Within DFT (PBEsol), the tetragonal Ag2Cu3(101) surface (#123) (slab thickness = 8.3 Å) (remark: doubtful) is found to have a mean density of states in a window of roughly ±0.2 eV centred on EF of 0.352 states/eV per atom.
monoclinic Ti8AlSb2 (#12) was studied in DFT (PBEsol), where its volume per atom equals 17.2 A^3/atom.
Within AM05, Zr replacing Ti in orthorhombic TiPtSi (#62) (1 in every 8 substituted) (remark: doubtful: it includes the strain energy of another functional's geometry) is found to have a substitution energy of -0.34 eV.
the tetragonal Ba5Zn4Ga(110) surface (#123) (slab thickness = 11.3 Å) was studied in r2SCAN meta-GGA, where its mean density of states in a window of roughly ±0.2 eV centred on EF equals 0.832 states/eV per atom.